Computed values

orthorhombic Zn2CdO3 (space group Cmc2_1, #36) (+1% biaxial strain in the (001) plane) was studied in PET-OMat-S+D3(BJ) (machine-learned potential) (remark: without LO-TO splitting), where its highest Γ-point phonon frequency equals 511 cm-1. Within PBEsol, rhombohedral PdCoOS (space group R3m, #160) (-2.4% uniaxial strain along [0001]) is found to have a strain-induced change in total energy of 8.844 meV atom⁻¹ and a tension-positive uniaxial stress of -9.532 GPa. WC-type VC (-1% biaxial strain in the (0001) plane) was studied in PBEsol, where its magnetic moment per atom equals 0.25 Bohr magnetons per atom. Within PBEsol, cubic BaCuGaH6 (space group F-43m, #216) (on the lattice of BaCuAlH6) is found to have an average DOS within approximately ±0.2 eV of the Fermi level of 0.126 states/eV per atom. hexagonal TaNb2N3 (space group P-6m2, #187) (+2.25% biaxial strain in the (0001) plane, other dimensions held) was studied in PET-OMat-S (machine-learned potential), where its strain-induced change in total energy equals 25.70 meV atom⁻¹ and its half-trace of the in-plane stress tensor (compression negative) equals 15.60 GPa. InAl2As3 (space group P3m1) was studied in GFN1-xTB (tight binding), where its average volume per atom equals 23.1 Å^3/atom. Within PBEsol, monoclinic ordered YSc0.5In0.5N2 (space group Cm, #8) (-2% biaxial strain in the (001) plane) is found to have a min. optical phonon freq. at Γ (imag. as negative) of 117.2 cm-1, an ε∞ (isotropic average) of 9.464 and an orientationally averaged refractive index in the long-wavelength limit of 3.076. Within LDA, hexagonal ordered W0.5Mo0.5Se2 (space group P-6m2, #187) (+1% biaxial strain in the (0001) plane) is found to have an average volume per atom of 19.7 Å^3/atom. Within PBEsol, cubic ordered In0.5Ga0.5 (space group Pm-3m, #221) is found to have an average DOS within approximately ±0.2 eV of the Fermi level of 0.408 states/eV per atom and an E − E(C2/m) of -8.57 meV atom⁻¹. monoclinic FeCd13 (space group C2/m, #12) (+1.5% uniaxial strain along [010]) was studied in PET-OMat-S (machine-learned potential), where its average volume per atom equals 21.9 Å^3/atom. Within HSE03, a 2D slab of InSbSeTe2 (remark: doubtful) is found to have a CBM depth below vacuum of 4.23 eV. MgZn3O4 (space group Pmm2) (-3% biaxial strain in the (001) plane, other dimensions held) was studied in PBEsol (remark: doubtful), where its static relative permittivity equals 7.8. Within SevenNet-0 (machine-learned potential), rhombohedral Sr2NBr (space group R-3m, #166) is found to have an enthalpy of formation of -1.36 eV/atom. Within PBEsol, tetragonal Li4Na2HgPb (space group P4/mmm, #123) (-0.8% biaxial strain in the (001) plane) is found to have a lattice strain perpendicular to the (001) planes of 0.659 %. trigonal Ga3As2Sb (space group P3m1, #156) (on the lattice of In3As2Sb) was studied in PBEsol (remark: doubtful), where its average DOS within approximately ±0.2 eV of the Fermi level equals 0.070 states/eV per atom. Within PBE, Ta3NbRu4 (space group I4/mmm) (at 8 GPa) is found to have an a-axis lattice constant of 4.291 angstrom, a lattice parameter c of 13.52 angstrom, a theoretical density of 13.88 g cm⁻³, a ⟨dNN⟩ of 2.702 angstrom, a shortest center-to-vertex distance in the Ru coordination polyhedron of 2.674 angstrom and a maximum distance from Ru to its first-shell neighbors of 3.197 angstrom.